Computed values

one H atom on free-standing monolayer h-BN with a four-atom hole (one N and its three neighbours) whose 6 rim atoms are replaced by O, at the transition state for passing through; r²SCAN+rVV10; vertical distance from the central plane of the sheet 0.00 Å; H Bader charge 0.02 e; magnetic moment in the PAW sphere of H 0.39 μB; distance d(H–O) from the guest H to the sheet's closest O 2.55 Å; distance d(H–B) from the guest H to the sheet's closest B 2.92 Å; maximum atomic displacement Δr$_{max}$ within the membrane 0.01 Å
uncovered (110) face of tungsten, O atom (in OH; bonded to H, and to 3 W of the surface; one of 2 alike) of reacted H2O2 (split into 2 × OH (on W)), coverage 0.88 per nm²; r²SCAN ΔSCF on r²SCAN+rVV10 geometries (remark: its lab check passed, but had no case like this; other products may be lower); Fermi-referenced O 1s XPS binding energy calibrated to a single measured peak 532.74 eV